formula; symmetry; system; method; mean separation of the defect's carbon atom from 3 neighbouring boron atoms [angstrom]; total spin moment m_spin [μ_B]
boron nitride; F-43m; carbon-vacancy pair (C_{N}–V_{N}), q = 0, point group Cs; DFT-r2SCAN; 1.537; 0